α-cristobalite SiO2(101) at a coverage of 4.9 Cl nm⁻², aniline adsorbed, cell footprint 1.63 nm²; transition-state theory on HSE06-D3(BJ)//r2SCAN+rVV10 (remark: not checked against measurements); base-10 logarithm of the rate constant for desorption of the intact molecule in s⁻¹ at 150 °C 11.9; base-10 logarithm of the rate constant for desorption of the intact molecule in s⁻¹ at 250 °C 12.8